[r2SCAN meta-GGA] tetragonal Zr4AlAs [#97]: density = 6.38 g/cc, energy relative to competing phases = -17 meV per atom, E_coh = 5.63 eV/atom, electronic density of states at the Fermi level N(E_F) = 0.43 per eV per atom
[r²SCAN+rVV10] orthorhombic BaUS3 [#62]: density = 5.58 g/cc, energy relative to competing phases = 12 meV per atom, E_coh = 5.60 eV/atom [measured: density = 5.6 g/cm³ (GdFeO3 type, X-ray density, X-ray powder diffraction)]